Computed values

Crystal	Symmetry	System	Functional	Result
orthorhombic GeS	-	sulfur 2p3/2 core state	HSE06	binding energy from the valence band top 161.05 eV
Sr2Nb2O7	Cmcm	Sr 3d5/2 core level	HSE06	binding energy from the valence band top 129.63 eV
HgO (mercury oxide)	#154	oxygen 1s core state, reference: IrO2, in space group 136	r2SCAN	binding energy from the valence band top 528.36 eV; binding energy shift -1.64 eV; initial state part of the shift -2.15 eV; screening part of the shift 0.51 eV